Computed values

Ag2LaLiP2 (P-3m1, trigonal) was studied in HSE06 (remark: doubtful: it includes the strain energy of another functional's geometry), where its ΔEf equals -0.81 eV/atom.
SnPb4SSe4 (I4/m, tetragonal) was studied in HSE06, where its volume equals 28.4 Å³/atom.
Substitutional Ru on the Fe site (8-fold site) in Al2Fe3Si (P-3m1, trigonal) (1 of 27 replaced) was studied in AM05, where its mean density of states in a window of roughly ±0.4 eV centred on EF equals 0.907 states/eV per atom, its degree of spin polarisation around EF equals -29.16 %, its total magnetization of the cell equals 8.807 Bohr magnetons and its largest local spin magnetic moment μ_spin equals 0.448 Bohr magnetons.
CdNa2GeO4 (I-4, tetragonal) was studied in HSE06, where its calculated widest gap in the density of states around EF equals 3.814 eV and its calculated HOMO-LUMO gap equals 3.814 eV.
Within HSE06, the B3 LiCl(110) surface (11.5 Å thick film) is found to have an ionization energy of 8.53 eV.
Within WC, a neutral V vacancy (site 1 of 4) in ZrTa3V8 (P3m1) (36-atom cell, from the pure elements) (remark: doubtful: it includes the strain energy of another functional's geometry) is found to have a formation enthalpy of 2.68 eV.
the TaTi8(110) surface (I4/mmm, tetragonal) (12.2 Å thick film) was studied in optPBE-vdW, where its work function φ equals 4.30 eV.
A neutral vacancy on the Ag sublattice (6-fold site) in Al7Ag4Ca3 (P-1, triclinic) (supercell size: 28 atoms, reference: pure elements) was studied in HSE06 (remark: doubtful: it includes the strain energy of another functional's geometry), where its formation enthalpy equals 0.98 eV.
Within r²SCAN+rVV10, a neutral Cd-on-Zn antisite in CdHg2ZnTe4 (P-4m2) (32-atom cell, from the pure elements) is found to have a formation enthalpy of 0.00 eV.
Within r²SCAN, substitutional Bi on the Sc site (4-fold site) in Co2Sc5Te (Fmmm, orthorhombic) (1 of 20 replaced) is found to have an energy of substitution of -0.43 eV.
Within PBEsol, Au15Pt (P-6m2, hexagonal) is found to have a B0 of 178 GPa.
Substitutional Sn on the Bi site in BiCuBa (P63/mmc, hexagonal) (1 of 8 replaced) was studied in r²SCAN+rVV10, where its energy of substitution equals 0.57 eV.
Within HSE06, the AgPd2Ti2(100) surface (P4/mbm, tetragonal) (7.4 Å thick film) (remark: doubtful: it includes the strain energy of another functional's geometry) is found to have a surface energy of 1.96 J/m^2.
Sc4CS3 (Cmmm, orthorhombic) was studied in r²SCAN, where its ΔEf equals -1.91 eV/atom.
Within PBEsol, substitutional Mg on the Al site in AlNb2C MAX phase (with 25% magnesium) is found to have a mean density of states in a window of roughly ±0.4 eV centred on EF of 0.431 states/eV per atom.
Substitutional Sb on the Bi site in BiBaLi (P63/mmc, hexagonal) (1 of 8 replaced) was studied in PET-OMAD-S (machine-learned potential), where its energy of substitution equals -0.26 eV.
A neutral Se vacancy (site 1 of 3) in Pt3TeS2Se3 (P3m1) (36-atom cell, from the pure elements) was studied in rVV10, where its formation enthalpy equals 1.28 eV.
The (0001) surface of Co3PtNi3 (P63/m) (10.2 Å film) was studied in PBEsol, where its work function φ equals 5.23 eV.
The (10-10) surface of Ti3Co2Al3 (P-62m) (5.8 Å film) was studied in TM, where its work function φ equals 4.19 eV.
Within PBEsol, TaHfC2 (P4/nmm, tetragonal) is found to have a B0 of 295 GPa.
Within r²SCAN, PbSnSi8Ge8C2 (P1, triclinic) is found to have a vt (polycrystal) of 3.476 km s⁻¹ and a ΘD (elastic) of 421.1 K.
the PtTa(110) surface (P4/mmm, tetragonal) (5.9 Å thick film) was studied in PBEsol, where its surface energy equals 2.79 J/m^2.
the GaPdY2(110) surface (P4/mmm, tetragonal) (7.4 Å thick film) was studied in r²SCAN+SOC (remark: doubtful), where its mean density of states in a window of roughly ±0.2 eV centred on EF equals 0.852 states/eV per atom.
CaNiAl (Pbcm) was studied in PBEsol, where its ΘD (elastic) equals 370.9 K.
Within r²SCAN, the In4CuPt2(11-20) surface (R-3m, rhombohedral) (4.3 Å thick film) is found to have a surface energy of 0.94 J/m^2.
Within r²SCAN, the Heusler GaNi2Zr(110) surface (8.5 Å thick film) is found to have an average nearest-neighbor distance of 2.520 Å, a vertical distance between the film's topmost and bottommost nuclei of 6.815 Å and a separation of the closest pair of atoms of 2.511 Å.
Within BEEF-vdW, SrCa2Al (P4/mmm) is found to have a mean density of states in a window of roughly ±0.4 eV centred on EF of 0.943 states/eV per atom.
The (100) surface of CdHg2S3 (I-4m2) (6.2 Å film) was studied in HSE06, where its average nearest-neighbor distance equals 2.492 Å, its vertical distance between the film's topmost and bottommost nuclei equals 4.469 Å and its separation of the closest pair of atoms equals 2.460 Å.
the IrYO4(001) surface (P21/c, monoclinic) (3.6 Å thick film) was studied in HSE06, where its calculated min. direct gap equals 2.086 eV.
Within BEEF-vdW, the Ga2Au5Ge2(110) surface (C2/m, monoclinic) (10.5 Å thick film) is found to have a work function φ of 4.66 eV.
Within PBEsol, the Tl2CaI4(100) surface (C2/m, monoclinic) (6.5 Å thick film) is found to have an ionization energy of 5.81 eV.
The (101) surface of Ti4SiBi2 (I4/mcm) (8.9 Å film) was studied in HSE06, where its calculated energy gap equals 0.00 eV.